Simulation summary

## ScCo2B2 in #139, dilute Cu dopant
r2SCAN results
enthalpy of solution of Cu: 0.70 eV
Cu dissolution enthalpy under solute-saturated conditions: 0.70 eV
change in crystal volume on incorporating a single copper impurity: -0.4 Å³
solution enthalpy difference (at saturation minus from the element): 0.00 eV

## TaW2Mo in #51, dilute Cu dopant
r2SCAN results
enthalpy of solution of Cu: 1.66 eV
Cu dissolution enthalpy under solute-saturated conditions: 1.66 eV
change in crystal volume on incorporating a single copper impurity: -2.3 Å³
solution enthalpy difference (at saturation minus from the element): 0.00 eV